Simulation summary

Task: estimate the r²SCAN result for an In atom (bonded to 4 O and 1 H; to 5 O without the defect; 1.90 Å from the defect) at an O vacancy holding one H (charge +1; as H on metal; the missing O was bonded to 1 In, 1 Ga and 2 Zn; nearest metals In at 2.0 Å, Zn at 2.1 Å, Zn at 2.3 Å, Ga at 2.5 Å and In at 3.6 Å) in amorphous oxide with a metal composition of In:Ga:Zn = 3:2:1 (remark: not checked against measurements; a learned potential made the glass; includes a lasting rearrangement of the glass; without the cell's charged background, about 0.2 eV higher per unit of positive charge; with the core hole its sign may differ).
Answer: initial-state contribution to the In 1s binding energy shift from the average over In atoms in the defect-free film 0.58 eV and initial-state In 1s core-level binding energy shift relative to the same atom in the defect-free structure 0.31 eV